Ba2AlTeO6 (space group R-3m) was studied in DFT (r2SCAN), where its first-order pressure coefficient of the electronic gap equals -33.5 meV/GPa, its calculated band gap volume deformation potential equals 4.06 eV, its calculated dE_g^dir/d ln V equals 3.40 eV and its modulus of hydrostatic compression equals 121 GPa.
Within DFT (r2SCAN), SrCuInP2 (space group C2/m) is found to have a first-order pressure coefficient of the electronic gap of -38.2 meV/GPa, a calculated band gap volume deformation potential of 1.58 eV and a modulus of hydrostatic compression of 41.4 GPa.
BaPdPtO6 (space group P312, no. 149) was studied in DFT (r2SCAN), where its first-order pressure coefficient of the electronic gap equals -2.4 meV/GPa, its calculated band gap volume deformation potential equals 0.22 eV, its calculated dE_g^dir/d ln V equals 0.08 eV, its d ln μ/d ln V of the magnetic moment μ equals 0.31 and its modulus of hydrostatic compression equals 89.1 GPa.
Within DFT (r2SCAN), MnFeS3 (space group P21/m, no. 11) is found to have a first-order pressure coefficient of the electronic gap of 3.9 meV/GPa, a calculated band gap volume deformation potential of -0.22 eV, a calculated dE_g^dir/d ln V of -0.48 eV, a d ln μ/d ln V of the magnetic moment μ of 0.66 and a modulus of hydrostatic compression of 55.5 GPa.
NiFeO3 (space group R3, no. 146) was studied in r2SCAN+U, where its first-order pressure coefficient of the electronic gap equals 14.8 meV/GPa, its calculated band gap volume deformation potential equals -2.77 eV, its calculated dE_g^dir/d ln V equals -2.83 eV, its d ln μ/d ln V of the magnetic moment μ equals 0.48 and its modulus of hydrostatic compression equals 187 GPa.
Within r2SCAN+rVV10, Ag6TaVS8 (space group P-4m2, no. 115) is found to have a first-order pressure coefficient of the electronic gap of 32.3 meV/GPa, a calculated band gap volume deformation potential of -0.86 eV and a modulus of hydrostatic compression of 26.5 GPa.
Within r2SCAN+rVV10, Sn2(BF4)F3 (space group Pnma, no. 62) is found to have a first-order pressure coefficient of the electronic gap of -54.2 meV/GPa, a calculated band gap volume deformation potential of 1.05 eV, a calculated dE_g^dir/d ln V of 0.92 eV and a modulus of hydrostatic compression of 19.3 GPa.
Within r2SCAN+U, FeSb3(PO4)6 (space group R3) is found to have a first-order pressure coefficient of the electronic gap of 16.9 meV/GPa, a calculated band gap volume deformation potential of -1.20 eV, a calculated dE_g^dir/d ln V of -3.09 eV, a d ln μ/d ln V of the magnetic moment μ of 0.01 and a modulus of hydrostatic compression of 70.8 GPa.